Calculated properties

formula	case	theory	remark	VBM depth below vacuum [eV]
HfSTe	atomically thin sheet, ε_biax = +2.25% in plane	PBE	doubtful	5.61